When orthorhombic WMo3S8 (space group Pmm2) is calculated with GLLB-SC, the hole eff. mass (directional harmonic avg.) is 0.791 mₑ. We ran DFT-PBEsol on monoclinic cadmium metastannate (space group C2/m) (remark: doubtful) and found that its hole eff. mass (directional harmonic avg.) is 2.965 mₑ. When rhombohedral Ge2C3 (space group R-3m) is calculated with r2SCAN+SOC, the hole eff. mass (directional harmonic avg.) is 0.288 mₑ. We ran PBEsol+D3 on rhombohedral magnesium metasilicate (space group R32) (remark: doubtful) and found that its hole eff. mass (directional harmonic avg.) is 2.671 mₑ. When rhombohedral Zr3Si3N8 (space group R3) is calculated with DFT (LDA), the hole eff. mass (directional harmonic avg.) is 1.761 mₑ. We ran DFT-PBE on Ge3Si3N8 (space group Pm) (+1.5% shear strain between [100] and [010]) and found that its hole eff. mass (directional harmonic avg.) is 1.204 mₑ, its elastic strain energy is 0.642 meV per atom and its shearing stress (τ) is 1.171 GPa. We ran DFT (LDA) on orthorhombic Al8AsPSb6 (space group Amm2) (+5.4% shear strain between [001] and [100]) (remark: doubtful) and found that its hole eff. mass (directional harmonic avg.) is 0.186 mₑ. When monoclinic vanadia (space group C2/c) (on the lattice of Nb2O5) is calculated with DFT-PBEsol, the hole eff. mass (directional harmonic avg.) is 2.018 mₑ. When trigonal C5Si (space group P3m1) is calculated with DFT-r2SCAN, the hole eff. mass (directional harmonic avg.) is 0.498 mₑ. We ran DFT-PBE on rhombohedral LaAl2BiO6 (space group R32) and found that its hole eff. mass (directional harmonic avg.) is 1.764 mₑ. We ran DFT-PBE on rhombohedral Li7NbO6 (space group R3) (+1% biaxial strain in the (10-10) plane) and found that its hole eff. mass (directional harmonic avg.) is 1.259 mₑ. When rhombohedral zinc tin trioxide (space group R3c) (-3.6% biaxial strain in the (0001) plane) is calculated with PW91, the hole eff. mass (directional harmonic avg.) is 1.616 mₑ.